Calculated properties

Compound; Space group; System; Method; Remark; Common logarithm of the equilibrium I-to-host atom ratio in solid solution at 100 °C; Common logarithm of the equilibrium I-to-host atom ratio in solid solution at 400 °C; Common logarithm of the equilibrium I-to-host atom ratio in solid solution at 800 °C
TiAlN2; I41/amd; interstitial I, I takes a site of N and pushes that atom out, under 1 bar of I2, if no compound forms; PBEsol on rescaled r²SCAN geometries; "not checked against measurements; the small cell strains the interstitial, raising its energy"; -187.8; -106.4; -68.5
RuSi; No. 221; I interstitial defect, I on the Si site with the host atom pushed off it, p(HI) = p(H2) = 1 bar, assuming no compound formation; r²SCAN+rVV10 on rescaled r²SCAN geometries; "not checked against measurements; the small cell strains the interstitial, raising its energy"; -173.1; -98.0; -63.0